Calculated properties

Calculations on interstitial H near the interface of Al2O3 on Ge(001) (7.0 Å into the Ge from interface 2, the lower (001) face of Ge against Al2O3, bonded to 2 Ge at charge +1, bonded to 1 Ge at charge -1, Fermi level at the VBM of Ge, against H2 molecules) with DFT-r2SCAN (remark: one site in one model; not checked against measurements) yield a defect formation energy in charge state +1 of 1.41 eV, a defect formation energy in charge state 0 of 1.73 eV and a defect formation energy in charge state -1 of 1.71 eV.

Calculations on Mn on the Sn site in rutile tin(IV) oxide (charge q = 0, 2S = 3, n<sub>def</sub> = 1×10²⁰ cm⁻³, direction-averaged) with HSE06 (partly with r²SCAN force constants) + T-matrix and Boltzmann transport (remark: the same calculation in r2SCAN missed its lab check; leaves out scattering by the defect's spin or reorientation) yield a k<sub>L</sub> (T = 200 K) of 65.7 W/m·K, a k<sub>L</sub> (T = 400 K) of 30.3 W/m·K and a k<sub>L</sub> (T = 600 K) of 19.6 W/m·K.

With B3LYP-D4/C-PCM, we obtain for the second intermediate in the aqueous cleavage of the Si-O bond of SiF3-OSiH3 (a cluster model of SiO2) by water (helped by acetic acid) (3 further explicit waters, etchant at 1 mol/L, associative path; at this point: adduct) a Si–O_LG distance (LG: leaving group) of 1.738 Å.

With rev-vdW-DF2, we obtain for an ordered monolayer of the carboxylic acid C13H23F3O2 (R-COOH → RCOO* + ½ H2, R = 12,12,12-trifluorododecyl) on clean Ir(111) single-crystal surface (2-molecule cell, 4.49 molecules/nm²) (remark: this kind of calculation missed its lab check; such changes were mostly too negative) an overlayer-induced change in work function ΔW of -0.19 eV.

Calculations on interstitial P in TiAlN2 [I41/amd] (most stable site, P takes a site of N and pushes that atom out, P next to 3 Al and 3 Ti and 2 N, host N displaced off the lattice sites) with DFT-r2SCAN (remark: rough, from a coarse k-mesh) yield a trace of the relaxation volume tensor of 23.3 Å³.

With TASK, we obtain for C substituting for O, with extra H, close to the interface of amorphous Al<sub>2</sub>O<sub>3</sub> with bixbyite-type In<sub>2</sub>O<sub>3</sub>(001) (located in bixbyite-type In<sub>2</sub>O<sub>3</sub> at a distance of 2.5 Å from interface 1) (remark: one site in one model; a metastable level in HSE06; the passivant doesn't stay bonded at the defect; includes a wider rearrangement of the stack; its depth differs with its charge; the same calculation in HSE06 missed its lab check) an ε(+5/+4) relative to the valence band maximum of bixbyite In<sub>2</sub>O<sub>3</sub> of 1.93 eV and an ε(+4/+3) relative to the valence band maximum of bixbyite In<sub>2</sub>O<sub>3</sub> of 0.78 eV.

Calculations on the reaction Mo(PhEt)2* → Mo(PhEt)* + PhEt* on Mo(321) precovered with 9.0 NH per nm² (1.67 nm² cell, PhEt: ethylbenzene) with rev-vdW-DF2 (remark: the saddle has no imaginary mode on a rigid slab; the layer rearranges into a higher form than its reference, and a lower one may exist; the search may have missed a lower arrangement of the layer; getting through the layer probably has a higher barrier) yield a Mo-C bond length in the transition state (breaking bond) of 3.28 Å, a Bader charge on the adsorbate in the transition state (net) of -1.64 e and a change in forward activation energy on including zero-point energy of -0.14 eV.

Calculations on the decomposition of adsorbed SiHCl<sub>3</sub> to adsorbed SiCl<sub>3</sub> and adsorbed H on silicon-terminated tetragonal MoSi<sub>2</sub>(112) with 16.9 extra silicon atoms preadsorbed per square nanometer (supercell area of 1.24 nm²) with harmonic transition-state theory on RPBE//rev-vdW-DF2 (remark: the layer has a lower arrangement that the search missed; the surface itself rearranges; counts from the reactant's rearranged layer; may be too fast, as any rise to the separated fragments isn't counted) yield a log10 of the reactive sticking coefficient at 300 °C of -10.8.

Calculations on CH<sub>3</sub>NCH* dissociation to CH<sub>2</sub>NCH* + H* at the (111) surface of platinum with r²SCAN+rVV10//rev-vdW-DF2 (remark: the same calculation in rev-vdW-DF2 missed its lab check) yield a forward activation barrier from the adsorbed reactant of 0.81 eV.

Calculations on the etch step Cl2(g) → Cl (on a further Ge) + Cl (on a further Si), with the surface's Ge-Si parted (the first reaction of Cl2 near the Si-Ge dimer bond of (*GeH)(*Si)2SiH) on (100)-oriented Si<sub>0.5</sub>Ge<sub>0.5</sub> with a 2×1 surface whose dimer atoms each carry one H (at a site with one Si that starts bonded to H at 1.49, Si at 2.35, Si at 2.36 and Ge at 2.46 Å, 1.22 nm² cell) with rev-vdW-DF2//r²SCAN+rVV10 (remark: r2SCAN+rVV10 missed its lab check on barriers; a lower path may exist; another bond may react more easily; one random arrangement of the alloy) yield a barrier height ΔE‡ above the adsorbed pre-reaction complex of 0.15 eV, a saddle-point energy relative to the separated-reactant asymptote of -0.12 eV, a reverse activation barrier of 2.84 eV and an overall E<sub>a</sub> (max. rise from any state to a later state) of 0.15 eV.

Calculations on a defect pair of a F interstitial defect and S on the C site in 4H-carborundum (4H polytype, charge 0, spin 1/2, on the hexagonal site of C, about Cs symmetry, nucleus: Si with 4 C at 1.87 to 1.89 Å, 3.12 Å from the atom with the most spin, mean of 2 alike) with PBEsol on HSE06 geometries (remark: probably depends on the cell's size; a mean over unlike nuclei or directions) yield an integrated spin magnetization in the atom's Voronoi volume of 0.016 electrons.

With DFT-r2SCAN, we obtain for an O atom (bonded to 3 In at 2.04 to 2.15 Å) in In-Ga-O in the amorphous phase (In:Ga at. ratio 1:1) (quenched, defect-free, sample ID 6) (remark: such values missed their lab check; a learned potential made the glass) a ¹⁷O quadrupole coupling constant (C_Q) of 3.19 MHz and an EFG asymmetry parameter η of 0.70.

Calculations on B on Al's site next to Y on Al's site in wurtzite AlN [P63mc] (charge +1, spin 1/2, about Cs symmetry, nucleus: Y with 5 N at 2.15 to 2.96 Å, part of the defect, 2.96 Å from the atom with the most spin) with DD-PBE0 on HSE06 geometries (remark: the isotropic part lacks core polarization) yield an A<sub>iso</sub>(⁸⁹Y) of 1.21 MHz and an anisotropic ⁸⁹Y hyperfine parameter b (A∥ = a + 2b) of -0.47 MHz.

Calculations on Er on Mg's site in MgAl2O4 spinel [Fd-3m] (in the growth that favours it most, with chemical potentials relative to the elements of -1.71 eV for Er and -0.73 eV for Mg) with r²SCAN with HSE06 band edges (remark: the guest's 4f shell is frozen; not checked against measurements) yield a formation energy in the +1 charge state with the Fermi level at the valence band maximum of -3.13 eV, a formation energy in the -1 charge state with the Fermi level at the valence band maximum of 11.63 eV and a defect formation energy E^f for a mid-gap Fermi level of 0.47 eV.

Calculations on one additional N atom incorporated in an amorphous W<sub>64</sub>B<sub>20</sub>N<sub>16</sub> matrix (energetically preferred site at half saturation, equilibrated with an ideal N<sub>2</sub> gas reservoir, averaged over cells) with PBEsol on rescaled r²SCAN geometries (remark: not checked against measurements; a site's energy may be too low, if the glass itself settled; a most stable site has a host atom moved to another place, and a lower one may have been missed; a cell of the glass isn't fully settled; a learned potential made the glass) yield a log₁₀[p<sub>gas</sub>(25 °C)/bar] of -40.5, a log₁₀[p<sub>gas</sub>(100 °C)/bar] of -30.5 and a log₁₀[p<sub>gas</sub>(400 °C)/bar] of -12.9.

Calculations on SiHCl<sub>2</sub> adsorbed on Br-precovered (7.9 nm⁻²) Si-terminated TaSi<sub>2</sub>(10-12) (supercell area of 1.53 nm²) with RPBE//rev-vdW-DF2 (remark: the same calculation in rev-vdW-DF2 missed its lab check on clean surfaces; the surface itself rearranges; the layer rearranges into a higher form than its reference, and a lower one may exist; an adsorbed state may be short-lived; the layer has a lower arrangement that the search missed; may include a further rebuilding of the surface) yield a shift in adsorption energy vs. the clean surface (positive if weaker) of 1.80 eV.

Calculations on a zero-bias MIM junction of FE Hf<sub>0.5</sub>Zr<sub>0.5</sub>O<sub>2</sub>(001) (Pca2_1) with Mo(110) on both sides (8 cation planes thick, ordered alloy, bcc Mo strained to fit the film, abrupt single-domain model, polarization counted from cubic fluorite, with Mo in place of all the outermost cations and 1 O added for each outermost cation at its top interface, at the top electrode) with spin-polarized r²SCAN+rVV10 on geometries relaxed without spin (remark: the same calculation in r2SCAN+rVV10 missed its lab check; sensitive to spin; includes any change in the interface's bonding) yield a change in the interfacial barrier E<sub>C</sub> − E<sub>F</sub> on ferroelectric switching (P away from minus toward the electrode) of 0.52 eV.

Calculations on Co on the Zr site in monoclinic zirconium(IV) oxide (charge +1, spin 2, about C1 symmetry, nucleus: O with 1 Co at 1.94 Å and 3 Zr at 2.23 to 2.35 Å, 1.94 Å from the atom with the most spin) with r²SCAN on HSE06 geometries (remark: a lower, rearranged state exists; the ground state is unsure) yield a ¹⁷O quadrupole coupling constant of -4.41 MHz and an integrated spin magnetization in the atom's Voronoi volume of 0.065 electrons.

Calculations on the exit-channel complex of the gas-phase SnH<sub>3</sub>(CH<sub>3</sub>) + AlH<sub>3</sub> → SnH<sub>4</sub> + AlH<sub>2</sub>(CH<sub>3</sub>) ligand exchange (spin-zero state) with ωB97X-D3(BJ) yield a r_Al–C (bond formed during the reaction) of 1.96 Å and a Mayer bond order (MBO) of the Al–C bond created during the reaction of 1.07.

Calculations on an O atom (bonded to 1 In and 2 Ga at 1.83 to 2.31 Å) in In-Ga-O in the amorphous phase (In:Ga at. ratio 1:2) (quenched, defect-free, sample ID 6) with HSE06 on r²SCAN geometries (remark: such values missed their lab check; a learned potential made the glass) yield a ¹⁷O quadrupole coupling constant (C_Q) of 5.01 MHz.

Calculations on O diffusion along the coincidence interface of Cu(111) with Al-terminated wurtzite AlN(0001) (matched at 13:9 surface cells, rotated by 13.9°, AlN strained by -2.2% and -2.2%) with DFT-PBEsol (remark: the same calculation in r2SCAN missed its lab check; an idealized interface) yield an energy penalty for substitutional occupancy by O relative to its most stable state there of 0.60 eV and an interstitial O energy relative to the most stable O site there of 0.00 eV.

Calculations on the Ru-O pair (Ru on Ni's site and O off-centre on a vacant Ni site) in NiAl (nickel monoaluminide) [Pm-3m] (CsCl structure, 108-atom host supercell) with RPBE on rescaled r²SCAN geometries (remark: not checked against measurements; may include binding to the vacancy beside O; only an order of magnitude, with no vibrational entropy) yield a log₁₀ K<sub>eq</sub> for the pairing reaction X + Y ⇌ XY at 100 °C (dilute limit, concentrations normalized per host atom) of 2.6 and a log₁₀ K<sub>eq</sub> for the pairing reaction X + Y ⇌ XY at 400 °C (dilute limit, concentrations normalized per host atom) of 2.1.

Calculations on B in-diffusion at the ferromagnetic Ni(111) surface (B areal density 2.1 nm⁻², initial state: most stable surface site, final state: most stable subsurface site no deeper than 2.15 Å) with r²SCAN+rVV10 + harmonic transition-state theory on rescaled rev-vdW-DF2 geometries and vibrations (remark: not checked against measurements) yield a log₁₀ rate constant (s⁻¹) at 200 °C of 1.0, a log₁₀ rate constant (s⁻¹) at 300 °C of 3.1 and a log₁₀ rate constant (s⁻¹) at 400 °C of 4.6.

Calculations on Ge on Ga's site with added H near the interface of SiO2 on the polar faces of GaN (3.2 Å into the GaN from interface 1, the Ga face, (0001), of GaN against SiO2) with DFT-HSE06 (remark: one site in one model; this method missed its lab check) yield an isotropic HFCC (69Ga) of the atom with the largest spin population, charge state +1 of 4079.3 MHz.